crystal	space group	functional	theoretical energy band gap [eV]
PaUTc2	Fm-3m	DFT-r2SCAN	0.00